DFT results

r2SCAN run on hexagonal YTiB4 (space group P6/mmm, no. 191) finished: mass per unit volume = 4.90 g/cc, energy relative to competing phases = 28 meV atom⁻¹, E_coh per atom = 6.44 eV per atom, total density of states (TDOS) at EF = 0.24 per eV per atom